DFT results

Be5Ti4Zr(101) slab (space group #123) by r2SCAN+rVV10 => work function φ 4.06 eV
AlInCu2Se4 (space group #82) by HSE06 hybrid DFT => computed minimum direct band gap 1.50 eV, bandgap calculated with spin–orbit coupling (SOC) 1.42 eV
V3TiC2As2 (space group #156) by r2SCAN meta-GGA => bulk modulus K 207 GPa
BiPS4 (space group Ibca) by HSE06 hybrid DFT => computed electronic band gap 2.29 eV
Hg8Cd3OsTe8S4 (space group Cm) by HSEsol => computed electronic band gap 0.05 eV
IrScSi2 (space group #62) by r2SCAN meta-GGA => density ρ 7.28 g/cc, ΔE vs. competing phases 97 meV per atom, atomisation energy per atom 5.97 eV atom⁻¹, density of states at the Fermi level 0.64 per eV per atom
Mo2Te3Se (space group #156) by HSE06+D3 => atomic volume 21.8 A^3/atom
stannite-type silver zinc tin sulfide by HSE06 hybrid DFT => HSE06 hole complexity factor 2.0, hole mass mh along the lowest-mass direction with the HSE06 hybrid functional 0.76 m₀, maximum effective mass of holes over all directions with the HSE06 hybrid functional 0.90 m₀, minimum vertical separation between the two highest valence bands near the VBM (HSE06) 0.02 eV, assured valence-band Fermi surface complexity factor Nv*K* from HSE06 2.0, assured valence-band density of states effective mass at the HSE06 level 1.33 m₀
SnGa2CdAs4 (space group #121) by r2SCAN+rVV10 => equilibrium crystal shape (ECS) elongation 1, flatness of the crystal's equilibrium form 1.016, surface area fraction of the dominant form on the equilibrium crystal shape 44 %, area-averaged γ of the equilibrium crystal shape (ECS) 0.76 J/m^2, E_form (5 nm NP) -0.136 eV atom⁻¹, equilibrium morphology sphericity 0.94
Ag3Li (space group #221) by r2SCAN meta-GGA => density ρ 8.30 g/cc, ΔE vs. competing phases 6 meV per atom, atomisation energy per atom 2.66 eV atom⁻¹, density of states at the Fermi level 0.28 per eV per atom
Pt4Ag (space group R-3m) by r2SCAN meta-GGA => density ρ 18.93 g/cc, ΔE vs. competing phases 24 meV per atom, atomisation energy per atom 5.11 eV atom⁻¹, density of states at the Fermi level 1.24 per eV per atom
RuTa11Si24(010) slab (space group #5) by r2SCAN meta-GGA => surface formation energy 2.27 J/m^2
Zn2NBr (space group #33) by r2SCAN+rVV10 => density ρ 5.29 g/cc, ΔE vs. competing phases -101 meV per atom, atomisation energy per atom 2.93 eV atom⁻¹
CuFe8Ga7Te8O48 (space group P312) by HSE06 hybrid DFT (remark: the magnetic order is undecided) => highest magnetic moment on any atom 4.14 μB, saturation magnetic polarisation Js 0.28 T, magnetic energy difference ΔE = E_other − EFM (lowest-energy other order) -28 meV per magnetic atom
Sn5Pd5Nd3 (space group #12) by r2SCAN meta-GGA => density ρ 9.11 g/cc, ΔE vs. competing phases 10 meV per atom, density of states at the Fermi level 0.39 per eV per atom
TiLa15Ba8O32 (space group #12) by HSE06 hybrid DFT => atomic volume 20.0 A^3/atom
CdAg2GeSe4 (space group #82) by DD-r2SCANH with spin-orbit coupling => Eg^dir − Eg (DD-r2SCANH) 0.00 eV
brookite (titanium dioxide) by r2SCAN+rVV10 => net spin moment 0.00 μB per atom
monoclinic magnesium tungstate by r2SCAN+U => total (electronic + ionic) dielectric constant 13.3 [lab value: static permittivity = 18 (298 K, eps11 component, 5-500 kHz)]
Ba2NiUO6 (space group Fm-3m), interstitial Na by r2SCAN+U => difference in total cell magnetic moment (with minus without one interstitial Na atom) -1 μB
CoScB2 (space group #62) by r2SCAN meta-GGA => density ρ 5.20 g/cc, ΔE vs. competing phases 28 meV per atom, atomisation energy per atom 5.95 eV atom⁻¹, density of states at the Fermi level 0.21 per eV per atom
AlZr5Sb3 (space group #193) by r2SCAN meta-GGA => atomic volume 21.2 A^3/atom
silver bismuth tungstate(11-1) slab (space group #12) by HSE06, with the vacuum from r2SCAN+rVV10 => ionization energy I from DFT-HSE06 7.18 eV, depth of the HSE06 conduction band minimum below the vacuum level 3.32 eV
Y2Co3Ga9 (space group Cmcm) by r2SCAN meta-GGA => bulk modulus K 121 GPa
Ga2CuRu (space group #139) by r2SCAN meta-GGA => density ρ 9.46 g/cc, atomisation energy per atom 4.16 eV atom⁻¹, density of states at the Fermi level 0.391 per eV per atom
InSr3O (space group #221) by r2SCAN meta-GGA (remark: the magnetic order is undecided) => net spin moment 0.15 μB per atom
Zn2Ni3Ca (space group #65) by r2SCAN meta-GGA => bulk modulus K 112 GPa
TaTiN (space group #156) by r2SCAN meta-GGA => atomic volume 12.8 A^3/atom
RuTa4(11-20) slab (space group #166) by r2SCAN meta-GGA (remark: on (11−20), O next to Ta, H to Ru and Ta) => activation barrier Ea for H2O(ads) dissociation calculated with the r2SCAN functional 0.25 eV, r²SCAN transition state energy for dissociative chemisorption of H2O -0.529 eV
GdCsSiS4 (space group #19) by r2SCAN meta-GGA => shear modulus G 14 GPa, elastic modulus 34 GPa
InPt3Na2 (space group #166) by r2SCAN meta-GGA => bulk modulus K 108 GPa
Ni16Zr6Si7 G-phase(331) slab, no spin by r2SCAN meta-GGA => surface formation energy 2.46 J/m^2